When the reaction H2S(g) → SH* + H* (dissociative adsorption) at the two atoms of one dimer (bare Si and bare Si) on otherwise hydrogen-terminated Si(001) 2x1 surface (lateral cell area of 2.36 nm²) is calculated with r2SCAN+rVV10, the d(S–Si) at the TS (bond formed) is 2.38 Å, the d(H–Si) at the TS (bond formed) is 2.33 Å, the transition-state interatomic distance of the S–H bond broken in the reaction is 1.44 Å and the lower bound on ν<sub>imag</sub> at the transition state is 169 cm⁻¹.